Simulation summary

Mo(110) with a (2×1) overlayer of 0.5 ML O in threefold hollow sites, bis(cyclopentadienyl)ruthenium adsorbed, lateral cell area: 1.12 nm²; r2SCAN+rVV10; shortest distance from the molecule's C to the surface's Mo: 3.15 angstrom; net QTAIM (Bader) charge of the adsorbed species: 0.09 e